Computed values

| Formula | System | Functional | N-H internuclear distance for the bond broken in going from reactants to products [angstrom] | N-H MBO (bond broken on reaction) | Ruthenium–nitrogen distance for the bond that the reaction forms [angstrom] | Mayer bond order of the new Ru–N bond made by the reaction | Ruthenium–hydrogen distance for the bond that the reaction forms [angstrom] | Mayer bond order of the new Ru–H bond made by the reaction |
|---|---|---|---|---|---|---|---|---|
| reactant complex of the gas-phase oxidative addition Ru(acac)2(CO) + NH3 → RuH(acac)2(NH2)(CO) | singlet; acac: acetylacetonate | ωB97X-D3(BJ) | 1.02 | 0.96 | 2.12 | 0.51 | 2.59 | 0.03 |